Calculated properties

## V-Re-Hg compound V6ReHg (Pm-3, no. 200)
r²SCAN results
net magnetic moment: 0.0 μB per atom

## Ca-Pd-Al compound CaPd2Al3 (P6/mmm, no. 191)
r²SCAN results
net magnetic moment: 0.0 μB per atom